The (100) surface plane of Co₂LaP₄ in I4/mmm (spin-restricted) was studied in GGA-PBEsol, where its electron work function equals 4.35 eV.
AuFeSe₂ in Pna2₁ was studied in r²SCAN, where its shear elastic modulus equals 11 GPa and its Young's modulus (Y) equals 29 GPa.
Al₂CdTe₄ in Pmn2₁ was studied in an optimally tuned hybrid with spin-orbit coupling, where its calculated E_gap equals 2.30 eV.
TiHf₂S₆ in P-3m1 was studied in r²SCAN+D4, where its shear elastic modulus equals 25 GPa and its Young's modulus (Y) equals 61 GPa.
Within r²SCAN, the (131) surface plane of Mg₆SeS₅ in C2/m is found to have a specific surface energy of 0.46 J m-2.
Al₄MgAs₄Te in Pmn2₁ was studied in r²SCAN+rVV10, where its V/N equals 24.4 A^3/atom.
Within derived from HSE06, and from the study of self-trapping (r²SCAN+rVV10, with the carrier's self-interaction removed), AlZn₁₂Mg₃OF₃₁ in Cm is found to have a calculated band-gap energy reduced by the depth of the small hole polaron level of 1.80 eV.
ScUS3 in Cmcm was studied in r²SCAN, where its magnetic moment equals 0.00 μ_B/atom.